r2SCAN+rVV10 predicts that Ba3GeO (space group Pm-3m) has a volume of 30.5 Å³/atom. In experiments on Fe (Fm-3m), the density is 7.65 g/cm³ (γ, fcc, high-temperature phase) and the cohesive energy is 4.13 eV per atom (γ, standard sublimation enthalpy). r²SCAN predicts that fcc iron (space group Fm-3m, cubic) has a density of 7.64 g/cm³, an energy above competing phases of 102 meV/atom, a cohesive energy of 4.56 eV/atom and a states at Fermi level of 0.76 per eV per atom.